Calculated properties

Compound  System  Functional  Remark  Result
Ga0.4O0.6 glass  tantalum substituting for gallium, arithmetic mean over sites  HSE06  this method failed its lab check; a learned potential made the glass  effective electron–electron correlation energy U (charge state +1) -0.18 eV
Al0.5N0.5 glass  hafnium substituting for aluminum, arithmetic mean over sites  HSE06  this method failed its lab check in oxides; a learned potential made the glass; only 3 of 6 sites gave a value  effective electron–electron correlation energy U (charge state 0) 0.29 eV